Calculated properties

Li4CaBi2 (#166)
functional: r²SCAN shifted to the HSE06 gap
calculated offset of the absorption onset above the band gap: 0.57 eV
direct optical absorption onset E_onset at 10 μm⁻¹: 2.16 eV
direct absorption coefficient at 589 nm: 7.8 per μm
ideal solar cell efficiency for a 0.5 μm thick absorber with direct absorption only: 17.6 %

Y2BiRuO8 (Cmmm)
functional: r²SCAN shifted to the HSE06 gap
calculated offset of the absorption onset above the band gap: 0.05 eV
direct optical absorption onset E_onset at 10 μm⁻¹: 2.72 eV
direct absorption coefficient at 589 nm: 1.6 per μm
ideal solar cell efficiency for a 0.5 μm thick absorber with direct absorption only: 21.0 %

Y7SbS5 (#63)
functional: DFT-r2SCAN
nearest-neighbour Y–S distance: 2.70 angstrom
nearest-neighbour Y–Sb distance: 3.04 angstrom

Ti2PdCu2 (P4/nmm)
functional: DFT-r2SCAN
wavelength of the dip in reflectivity: 440 nm
reflectivity at the dip: 42 %